Calculated properties

SiF3CH3 on a C54 TiSi2(131) surface terminated by both Si and Ti atoms (indexed with a < b < c); optB88-vdW//rev-vdW-DF2 (remark: the same calculation in rev-vdW-DF2 missed its lab check on binding energies); harmonic free energy of adsorption at 10 Pa (200 °C) 0.32 eV; harmonic free energy of adsorption at 10 Pa (300 °C) 0.55 eV; harmonic free energy of adsorption at 10 Pa (400 °C) 0.79 eV
Si vacancy near the interface in a HfO2/SiO2/Si(110) stack, Si side of interface 1 (upper Si(110) face adjoining SiO2), depth 2.8 Å, site with 4 Si neighbors; HSE06 (remark: one site in one model; this method missed its lab check); isotropic Si-29 hyperfine coupling of the atom with the most spin (charge state +1) -202.3 MHz
wurtzite GaN in P63mc, Zn on Ga's site next to interstitial F, in its lowest form at each charge; HSE06 (remark: not checked against measurements); lowest principal value of the elastic dipole (positive if it expands the crystal) (charge 0) 9.9 eV; middle principal value of the elastic dipole (positive if it expands the crystal) (charge 0) 12.1 eV; highest principal value of the elastic dipole (positive if it expands the crystal) (charge 0) 22.0 eV
InGaZnO4 in P2/m, W(In) center, Ga and Zn ordered in rows, charge +1, spin 1, on the In site with 6 O at a mean 2.19 Å, about C2h symmetry, nucleus: O with 1 W at 2.02 Å, 1 Zn at 2.04 Å and 2 In at 2.19 to 2.25 Å, 2.02 Å from the atom with the most spin, mean of 4 alike; r2SCAN on HSE06 geometries (remark: sensitive to the k-mesh; in a test radical the isotropic part was over 25% off the all-electron value); isotropic ¹⁷O hyperfine coupling a -4.55 MHz; axial ¹⁷O hyperfine coupling b (A∥ = a + 2b) -2.54 MHz
monolayer MoS2, with one top S in 16 missing, reaction TiCl4 → TiCl3* + Cl* (dissociative adsorption), 1.40 nm² simulation cell; transition-state theory on rev-vdW-DF2//r2SCAN+rVV10 (remark: r2SCAN+rVV10 missed its lab check on barriers; a spin crossing wasn't calculated; its electronic state is in doubt; the saddle may be that of another motion); log10 of the rate constant of crossing the barrier in s⁻¹ (from the adsorbed state, 300 °C) 3.6; log10 of the rate constant of crossing the barrier in s⁻¹ (from the adsorbed state, 400 °C) 4.7
Hf_Pt in free-standing monolayer 1T-PtSe2; r2SCAN+rVV10+SOC (remark: such values missed their lab check); transition level above valence band (+1/0) -0.25 eV; transition level below conduction band (+1/0) 1.64 eV; transition level relative to the vacuum level (+1/0) -6.00 eV; transition level above valence band (0/-1) 1.68 eV; transition level below conduction band (0/-1) -0.29 eV; transition level relative to the vacuum level (0/-1) -4.07 eV
bare monoclinic HfO2(001), Si atom (in H5Si2; bonded to 3 H and Si) of reacted Si2H6 (split into H5Si2 (on Hf and O) and H (on Hf)), coverage 0.95 per nm²; HSE06 ΔSCF on r2SCAN+rVV10 geometries (remark: not checked against measurements; the surface is metastable, as it has a lower form; other products may be lower); core-level Si 2p3/2 binding-energy shift (relative to Si bonded to 3 H and Si in gaseous Si2H6) -0.47 eV
wurtzite Al0.75Sc0.25N with Zn on 4.17% of the cation sites and Si on 4.17% of the cation sites, stress-free, one quasi-random Al32Sc12Si2Zn2N48 cell, uniform polarization reversal through the layered hexagonal structure; HSE06 on r2SCAN+rVV10 geometries (remark: not checked against measurements); switching barrier 131.5 meV per formula unit
the reaction CH2CHCHCH* → CH2CHCCH* + H* on Ir(100); rev-vdW-DF2; C-H distance in the transition state (breaking bond) 1.41 Å; magnitude of the transition state's imaginary frequency (rigid slab) 550 cm-1; net Bader charge on the adsorbate in the transition state -0.38 e; zero-point correction to the forward barrier -0.16 eV
rhombohedral Sb2Te3, Ni(Sb) center; HSE06 (remark: an unsure finite-size correction; spin-orbit coupling matters here, and is left out; less sure for a partly filled d or f shell; a charge may not be stable; this method missed its lab check); transition level above valence band (-1/-2) 0.47 eV; transition level below conduction band (-1/-2) 0.00 eV
additional O atom in a-Ni60Nb40, one simulation cell, preferred (lowest-energy) site, with Nb at 2.07, 2.07, 2.10, 2.27, 2.45 Å; r²SCAN (remark: a learned potential made the glass); Bader charge of O -1.30 e; rough partial volume of O 5.4 Å³; largest displacement of a host atom (one of Nb) 0.40 Å
bare Si(111)-(2×2) surface with adatoms, reaction P(SiH3)3(g) → P(SiH3)2* + SiH3* (dissociative adsorption; P(SiH3)2 goes to the Si adatom and SiH3 to the Si rest atom) at an adatom and the nearest rest atom (bare Si and bare Si), 1.54 nm² simulation cell; r2SCAN+rVV10; length of the new P-Si bond in the product 2.25 Å; length of the new Si-Si bond in the product 2.35 Å
clean Ge(100)-p(2×2) surface with asymmetric dimers, C atom (bonded to 3 H and C; one of 2 alike) of intact adsorbed acetylacetone (enol), adsorbate coverage of 0.78 per nm²; HSE06 ΔSCF on r2SCAN+rVV10 geometries (remark: not checked against measurements); core-level C 1s binding-energy shift (relative to C bonded to 3 H and C in gaseous Hacac, a mean over 2 such atoms) -1.63 eV
BN in F-43m, Be on B's site next to Mg on B's site, charge -1, spin 1/2, about Cs symmetry, nucleus: B with 4 N at 1.49 to 1.58 Å, 1.49 Å from the atom with the most spin, mean of 2 alike; r2SCAN on HSE06 geometries (remark: in a test radical the isotropic part was over 25% off the all-electron value); isotropic ¹¹B hyperfine coupling a -21.0 MHz; axial ¹¹B hyperfine coupling b (A∥ = a + 2b) 1.92 MHz
V_O + 2 F near the a-HfO2/a-Al2O3 interface, 0.1 Å deep in a-Al2O3, measured from interface 1; HISS (remark: one site in one model; the defect moves or rebonds away from this site; a lower structure may be missing; includes a wider rearrangement of the stack; its depth differs with its charge; not checked against measurements); passivation reaction energy (negative if exothermic) exchanging atoms with F2 molecules (Fermi level at mid-gap of amorphous HfO2) -7.42 eV; passivation reaction energy (negative if exothermic) from 2 HF, releasing H2 (Fermi level at mid-gap of amorphous HfO2) -1.34 eV
zinc-blende GaAs in F-43m, N on As's site next to interstitial H, charge 0, spin 1/2, about C3v symmetry, nucleus: Ga with 1 H at 2.19 Å and 3 As at 2.43 Å, with the most spin; DD-PBE0 on HSE06 geometries (remark: the isotropic part lacks core polarization); isotropic ⁶⁹Ga hyperfine coupling a 1067 MHz; axial ⁶⁹Ga hyperfine coupling b (A∥ = a + 2b) 91.6 MHz